Simulation summary

DFT (r2SCAN) gives Ni₁₅VSb₄ (P4/mmm, tetragonal) a g(E_F) of 0.82 per eV per atom.
DFT (r2SCAN) predicts that AlFeIr₂ (Fm3̄m, cubic) has a g(E_F) of 0.50 per eV per atom.
DFT (r2SCAN) predicts that Ni₇Hf₂ (C2/m, monoclinic) has a g(E_F) of 0.79 per eV per atom.
DFT (r2SCAN) gives Mn₂CoNa₂S₆ (C2/m, monoclinic) a g(E_F) of 0.30 per eV per atom.
DFT (r2SCAN) predicts that Cu₂ZrP₂ (P3̄m1, trigonal) has a g(E_F) of 0.11 per eV per atom.
DFT (r2SCAN) predicts that Ga₉Zn₂Ca₃ (Immm, orthorhombic) has a g(E_F) of 0.31 per eV per atom.
DFT (r2SCAN) predicts that TcUC₂ (Pnma, orthorhombic) has a g(E_F) of 0.50 per eV per atom.
DFT (r2SCAN) predicts that ZnPd₅Nb (P4/mmm, tetragonal) has a g(E_F) of 0.19 per eV per atom.
DFT (r2SCAN) gives ruthenium monoboride (P6₃/mmc, hexagonal) a g(E_F) of 0.24 per eV per atom.
DFT (r2SCAN) predicts that Hf₂MgSc (P4mm, tetragonal) has a g(E_F) of 0.72 per eV per atom.
DFT (r2SCAN) gives PdRhLa₃ (P1̄, triclinic) a g(E_F) of 0.89 per eV per atom.
r2SCAN+rVV10 predicts that Zr₂PSe₂ (R3̄m, rhombohedral) has a g(E_F) of 0.30 per eV per atom.
DFT (r2SCAN) predicts that Ni6GaSn (P-6m2) has a g(E_F) of 0.59 per eV per atom.
DFT (r2SCAN) gives BaMnN2 (Cmce) a g(E_F) of 0.31 per eV per atom.
DFT (r2SCAN) predicts that Au₂Cu₅Pt₂ (C2/m, monoclinic) has a g(E_F) of 0.37 per eV per atom.
DFT (r2SCAN) predicts that MgRuAs (P-62m) has a g(E_F) of 0.31 per eV per atom.
r2SCAN+rVV10 predicts that Y5SbTe5 (C2/m) has a g(E_F) of 0.32 per eV per atom.
r2SCAN+rVV10 gives Sn₅Bi₂S₈ (P3̄m1, trigonal) a g(E_F) of 0.010 per eV per atom.
DFT (r2SCAN) gives Sn₂ZnLi₂ (I4₁/amd, tetragonal) a g(E_F) of 0.084 per eV per atom.
DFT (r2SCAN) predicts that Ga₃InAg₄ (Imm2, orthorhombic) has a g(E_F) of 0.33 per eV per atom.
DFT (r2SCAN) gives GaCuYLa (F4̄3m, cubic) a g(E_F) of 0.68 per eV per atom.
DFT (r2SCAN) gives Al₈Fe₃ (C2/c, monoclinic) a g(E_F) of 0.25 per eV per atom.
DFT (r2SCAN) gives BaZn2Al6 (P4/mmm) a g(E_F) of 0.33 per eV per atom.
DFT (r2SCAN) gives GaMg (Cmcm, orthorhombic) a g(E_F) of 0.29 per eV per atom.
DFT (r2SCAN) gives Sn₂Ga₄In₃ (P1̄, triclinic) a g(E_F) of 0.38 per eV per atom.
DFT (r2SCAN) predicts that SmRe2 (P63/mmc) has a g(E_F) of 0.78 per eV per atom.
r2SCAN+U gives Sr2CoPtO6 (P-1) a g(E_F) of 0.42 per eV per atom.
DFT (r2SCAN) gives AgPd₄Sb (C2/m, monoclinic) a g(E_F) of 0.40 per eV per atom.
DFT (r2SCAN) predicts that Pt₅Rh₂Mo₂ (C2/m, monoclinic) has a g(E_F) of 0.84 per eV per atom.
DFT (r2SCAN) predicts that ZnCu₃Pt₂ (P2₁/m, monoclinic) has a g(E_F) of 0.32 per eV per atom.
DFT (r2SCAN) gives Ga₃ScLa (Cmcm, orthorhombic) a g(E_F) of 0.39 per eV per atom.
DFT (r2SCAN) gives PdMo₄Ta₅ (P4/mmm, tetragonal) a g(E_F) of 0.64 per eV per atom.